Calculated properties

## glassy SnO₂, reaction Sn-O + H2O → Sn-OH + H-O of one molecule with one Sn-O bond, representative scissile bond of 2.04 Å, attacked Sn center 7-fold coordinated by O, departing O 3-fold by Sn, angled 109° and 133° from that bond
transition-state theory on r2SCAN+rVV10 results
remark: not checked against measurements; a learned potential made the glass; other bonds change too; the search is unsure in glasses with a metal; rough, as the saddle's unstable mode wasn't resolved; no tunnelling or back reaction
log10 per-bond rate (s⁻¹, equilibrated with 1 bar of gas, 400 °C): -13.4
log10 per-bond rate (s⁻¹, equilibrated with 1 bar of gas, 900 °C): -6.0

## amorphous In-Ga-Zn-O (In:Ga:Zn = 2:1:1), O atom (bonded to 1 In, 1 Ga and 2 Zn; 2.90 Å from the defect) at interstitial H (charge -1; as H on metal; nearest metals In at 1.8 Å, In at 1.9 Å, Zn at 2.7 Å, Zn at 3.0 Å and In at 3.2 Å)
r2SCAN results
remark: such values missed their lab check; a learned potential made the glass; usually not the lowest form at this charge
¹⁷O C_Q: 3.64 MHz
quadrupole asymmetry parameter η: 0.56

## the reaction H2* + F* → HF* + H* on Ru/Si-terminated CsCl-type RuSi(110) precovered with 15.4 F per nm², 0.97 nm² cell
RPBE//rev-vdW-DF2 results
remark: the surface itself rearranges; the layer rearranges into a lower form than its reference; an adsorbed state may be short-lived; the layer has a lower arrangement that the search missed; the search may have missed a lower arrangement of the layer; may include a further rebuilding of the surface; the layer is metastable
barrier height from the separately adsorbed reactants: 0.09 eV
reverse activation barrier from the separately adsorbed products: 1.44 eV

## amorphous In-Ga-Zn-O (In:Ga:Zn = 1:4:1), Ga atom (bonded to 4 O; 3.02 Å from the defect) at interstitial H (charge +1; as a hydroxyl; nearest metals Ga at 2.3 Å, Ga at 2.4 Å, Ga at 2.7 Å, Ga at 3.0 Å and Ga at 3.0 Å)
r2SCAN results
remark: not checked against measurements; a learned potential made the glass; without the cell's charged background, about 0.2 eV higher per unit of positive charge; with the core hole its sign may differ
initial-state Ga 1s core-level binding energy shift relative to the Ga average in the defect-free film: 0.20 eV
Ga 1s binding energy shift in the initial-state approximation, relative to the same atom without the defect: 0.12 eV

## aqueous cleavage of the Ge-O bond of GeH(GeH3)2-OH (a cluster model of germanium) by F⁻, 3 additional explicit water molecules, 1 M etchant, associative mechanism
r2SCAN-D4/SMD//B3LYP-D4 results
remark: this method missed its lab check; the change with temperature is unreliable
common logarithm of the transition-state theory (TST) rate per bond per second in 1 molar etchant at 80 °C: -0.1

## CHCHCC(O)CH₂CH₂CC on Ir(100)
r2SCAN+rVV10//rev-vdW-DF2 results
remark: the same calculation in rev-vdW-DF2 missed its lab check
formation energy (gas-phase references: CH₄, H₂O, H₂): 6.95 eV

## ZrSi2 in Cmcm, Ge on Zr's site
RPBE on r2SCAN geometries results
remark: not checked against measurements
defect formation energy of dissolved Ge, chemical potentials fixed by bulk Ge and bulk Zr: 4.14 eV

## reaction HfCp(NH)Cl3* → Hf(HCl)CpNCl2* on Hf/N-terminated HfN(100)
harmonic transition-state theory on r2SCAN+rVV10//rev-vdW-DF2 results
remark: the same calculation in rev-vdW-DF2 missed its lab check on barriers; probably too high; no saddle, and the path may rise further
log10 of the forward rate constant in s⁻¹ at 200 °C: -19.2
log10 of the forward rate constant in s⁻¹ at 300 °C: -13.2
log10 of the forward rate constant in s⁻¹ at 400 °C: -9.0

## fluorinated α-Al2O3(0001), with 15.3 bridging F per nm², recoil ejection of O from the surface, kick 25° from the outward normal at a random open azimuth to the O atom, which has 4 O-Al bonds to the surface and lies 2.07 Å below the highest atom, 1.37 nm² cell at 0 K, one trajectory after a recoil of 20.51 eV
r2SCAN molecular dynamics results
normal kinetic energy of the O atom at 67.84 fs: 0.70 eV
normal kinetic energy of the O atom at 85.84 fs: 0.64 eV
normal kinetic energy of the O atom at 103.58 fs: 0.66 eV

## Ba/Nb co-substituted Pca2₁ ZrO₂ (Ba on 6.25% of cation sites, Nb on 12.5% of cation sites), zero stress, one Zr₂₆Nb₄Ba₂O₆₄ special quasirandom structure (SQS)
PBEsol results
remark: not checked against measurements
theoretical band gap (counting any defect levels): 2.59 eV

## a-HfO₂ with an areal fluorine density of 6.7×10¹⁴ cm⁻², etch step *HfF5 + HF(g) → *HfF5-F + H (on 1 O) (HF splitting its H-F bond), at a site where one Hf atom starts bonded to F at 1.89, F at 2.06, F at 2.09, F at 2.15, F at 2.16, O at 1.96 Å, 1.19 nm² cell
transition-state theory on r2SCAN+rVV10 results
remark: not checked against measurements; one patch of a glass that a learned potential made; one site of one small amorphous model; the surface is metastable, as it has a lower form
log10 of the rate per empty site in s⁻¹ for gas-phase reactant at 1 Torr crossing the barrier at 600 °C: 4.4
log10 of the rate constant (s⁻¹) from the adsorbed state at 25 °C: 9.8
log10 of the rate constant (s⁻¹) from the adsorbed state at 250 °C: 10.8
log10 of the rate constant (s⁻¹) from the adsorbed state at 600 °C: 11.3

## a-InZnO (In:Zn = 1:1), O atom (bonded to 3 Zn; to 1 In and 3 Zn without the defect; 3.41 Å from the defect) at interstitial H (charge -1; as a hydroxyl; nearest metals In at 2.2 Å, Zn at 2.3 Å, Zn at 2.3 Å, Zn at 2.5 Å and Zn at 2.8 Å)
LAK on r2SCAN geometries results
remark: such values missed their lab check; a learned potential made the glass; it may ionize in a larger cell; metals trap two of the electrons, and in HSE06 such forms are almost never as stable as charge +1
¹⁷O C_Q: 4.82 MHz

## gaseous RhH(PF3)4, name: hydridotetrakis(trifluorophosphine)rhodium
G0W0@ωB97X-D3(BJ)//ωB97X-D3(BJ) results
remark: not checked against measurements
ionization energy of occupied level 13, counted from the highest, degenerate levels grouped: 19.5 eV
ionization energy of occupied level 14, counted from the highest, degenerate levels grouped: 19.6 eV
ionization energy of occupied level 15, counted from the highest, degenerate levels grouped: 20.0 eV
ionization energy of occupied level 16, counted from the highest, degenerate levels grouped: 22.8 eV
ionization energy of occupied level 17, counted from the highest, degenerate levels grouped: 38.6 eV
ionization energy of occupied level 18, counted from the highest, degenerate levels grouped: 40.0 eV

## HfSiO4 in I41/amd, P on Si's site next to a vacancy of Hf, charge 0, spin 1/2, about C1 symmetry, nucleus: Hf with 8 O at 1.97 to 2.36 Å, 2.36 Å from the atom with the most spin
HSE06 results
remark: this charge is never the stable one; the isotropic part lacks core polarization
hafnium-177 hyperfine interaction tensor eigenvalue closest to zero: -11.2 MHz
intermediate-magnitude principal value of the ¹⁷⁷Hf hyperfine tensor: -11.6 MHz
¹⁷⁷Hf principal hyperfine coupling constant (largest in magnitude): -12.9 MHz

## gas-phase oxidative addition of CH₃OH to the acetylacetonate complex Rh(C₂H₄)₂(acac), yielding RhH(C₂H₄)₂(CH₃O)(acac), acac: acetylacetonate
ωB97M-V//ωB97X-D3(BJ) results
remark: this method missed its lab check on activation energies
Δ‡H at 298 K (singlet PES, referenced to separated reactants): 160.1 kJ mol⁻¹

## surface step MoF₅* + Si* ⟶ MoF₄* + SiF* on Mo₅Si₃(110) terminated by Si
RPBE//rev-vdW-DF2 results
remark: a much lower path may exist
barrier height from the separately adsorbed reactants: 1.17 eV